Within r²SCAN, a complex of O-site N and Ga-site Sn in monoclinic InGaZnO4 [No. 10] (with its cations ordered, on the O site with 2 Ga + 2 Zn neighbours at a mean 2.03 Å, net spin 1 μB at charge +1 and 0 μB at charge 0, in a metastable form at charge 0) is found to have a mass-weighted displacement ΔQ between charge states +1 and 0 of 2.78 amu^½ Å and a largest atomic displacement between the +1 and 0 charge states of 0.19 Å.
Within DD-r²SCAN, In-site Tc in cubic In2O3 (on the In site with 6 O neighbours at a mean 2.19 Å, net spin 1 μB at charge +3 and 2 μB at charge +2) is found to have a mass-weighted displacement ΔQ between charge states +3 and +2 of 2.33 amu^½ Å and a largest atomic displacement between the +3 and +2 charge states of 0.18 Å.
Sb on N's site in wurtzite AlN [P63mc] (net spin 0 μB at charge +6 and 1 μB at charge +5) was studied in DD-r²SCAN (remark: one charge is never the lowest (negative U); an unsure charge correction), where its mass-weighted displacement ΔQ between charge states +6 and +5 equals 2.96 amu^½ Å and its largest atomic displacement between the +6 and +5 charge states equals 0.22 Å.
Within DD-r²SCAN, Bi on Si's site next to interstitial Si in diamond cubic Si [Fd-3m] (net spin 0 μB at charge +1 and 1 μB at charge 0, in a metastable form at charge +1) (remark: it has rearranged away from the named sites) is found to have a mass-weighted displacement ΔQ between charge states +1 and 0 of 1.50 amu^½ Å and a largest atomic displacement between the +1 and 0 charge states of 0.09 Å.
Zr on Si's site next to interstitial H in α-quartz SiO2 [P3221] (net spin 1 μB at charge 0 and 0 μB at charge -1, in a metastable form at charge 0) was studied in r²SCAN (remark: one charge is never the lowest (negative U)), where its mass-weighted displacement ΔQ between charge states 0 and -1 equals 3.93 amu^½ Å and its largest atomic displacement between the 0 and -1 charge states equals 0.94 Å.
Within HISS, C-site Al in 4H-SiC (on the quasi-cubic site of C, net spin 0 μB at charge +5 and 1 μB at charge +4) (remark: it has rearranged away from the named sites; an unsure charge correction) is found to have a mass-weighted displacement ΔQ between charge states +5 and +4 of 1.09 amu^½ Å and a largest atomic displacement between the +5 and +4 charge states of 0.12 Å.
an N vacancy near the Si3N4/polar-GaN interfaces (0.8 Å into the GaN from interface 2, the N face, (000-1), of GaN against Si3N4, at a site bonded to 3 Ga + 1 Si) was studied in HSE06 (remark: one site in one model; not converged with the cell's size; this method missed its lab check; includes rebonding), where its mass-weighted displacement ΔQ between charge states +1 and -1 equals 16.0 amu^½ Å.
near-interfacial nitrogen vacancy in the SiO2/GaN(1-100) system (6.2 Å into the GaN from interface 1, at a site bonded to 4 Ga) was studied in HSE06 (remark: one site in one model; this method missed its lab check), where its mass-weighted displacement ΔQ between charge states +3 and +1 equals 7.9 amu^½ Å.